Simulation summary

PdYbGe2 in Immm; DFT-r2SCAN; free-carrier plasma energy without interband screening: 2.82 eV; minimum Drude plasma frequency over polarization directions: 1.91 eV; energy of the lowest plasmon mode: 15.37 eV; quasi-static Q_LSPR (−ε1/ε2) at 633 nm: 0.14; αs (opaque sample): 43 %; light transmittance τv of a 10 nm layer: 28 %